According to hybrid DFT (HSE06), CaLa$_5$S$_8$ [#82] has a bulk modulus B of 72 GPa.